Computed values

According to LDA, a neutral vacant Nb site in CN2Nb3 (space group R32, No. 155) (vs. pure elements, 24 atoms/cell) has a formation energy of 4.66 eV. According to MACE-MPA-0 (machine-learned potential), a substitutional Sn impurity at the As site in LiFeAs (lithium iron arsenide) (space group P4/nmm, No. 129) (sublattice concentration 1/8) has a substitution energy E_sub of 1.50 eV. At the HSE06 level, ordered AlSb0.25As0.75 (space group P-43m, No. 215) shows a calculated band-gap energy of 1.40 eV. At the PBE level, the (11-20) surface of CMoTi (space group P3m1, No. 156) (6.0 Å thin film) shows an E_surf of 3.03 J/m2. At the PW91 level, the (010) surface of ordered Ga0.5Al0.5P (space group Pmc2_1, No. 26) (6.7 Å thin film) shows an EA of 3.78 eV. According to vdW-DF-cx, the (110) surface of ordered TiGa0.5Al0.5 (space group Pmmm, No. 47) (9.3 Å thin film) (remark: doubtful: it includes the strain energy of another functional's geometry) has an E_surf of 1.99 J/m2. According to PBE, Al2CoMn (space group P4/mmm, No. 123) has a density of states N(E) averaged over approximately EF ± 0.2 eV of 0.446 states/eV per atom, a ⟨vF⟩ of 3.836 10⁵ m/s, a spin polarisation near the Fermi level of -1.97 % and a largest on-site spin moment of 2.257 Bohr magnetons. At the LDA level, the (10-10) surface of hcp copper (6.6 Å thin film) (remark: doubtful: it includes the strain energy of another functional's geometry) shows an E_surf of 1.81 J/m2. In the lab, Cu (phase not stated) shows a mean surface energy of 1.72 J/m² (at the melting point). According to LDA, the (100) surface of ReTa (space group Cmmm, No. 65) (7.9 Å thin film) has an average distance from each atom to its closest neighbor of 2.619 Å, an extent of the slab's atomic coordinates along the surface normal of 6.216 Å and a minimum nearest-neighbour distance of 2.561 Å. According to PBE, the (001) surface of AlN3Sc2 (space group Immm, No. 71) (9.2 Å thin film) has an ionisation energy of 3.28 eV. At the WC level, the (100) surface of Co2NiSi6 (space group I4/mmm) (7.5 Å film) (remark: doubtful: it includes the strain energy of another functional's geometry) shows an E_surf of 1.89 J/m2. According to PBEsol, the (0001) surface of Sc2O3 (scandia) (space group R-3c, No. 167) (4.7 Å thin film) has an EA of 1.48 eV. According to PBE+D3(BJ), a neutral vacant Cd site (next to 4 Te) in ordered CdS0.25Se0.25Te0.5 (space group P3m1, No. 156) (vs. pure elements, 32 atoms/cell) (remark: doubtful: it includes the strain energy of another functional's geometry) has a formation energy of 2.32 eV. According to r2SCAN, the (100) surface of PtRu (space group Pmn2_1, No. 31) (4.1 Å thin film) has a density of states N(E) averaged over approximately EF ± 0.2 eV of 1.480 states/eV per atom. According to HSE06@PBE, a sheet of In2Ga4Se3Te2S (remark: doubtful) has an ionisation energy of 6.02 eV. According to LDA, MoTeSe (space group C2/m) has a volume per atom of 22.5 Å³/atom.